First-principles data

[PBEsol] Ir (space group Fm3̄m), random substitution of iridium by iodine, c = 5.8/100 per lattice site: shortest I–I distance = 3.09 Å, closest I···Ir contact = 2.60 Å, shortest Ir–Ir distance = 2.62 Å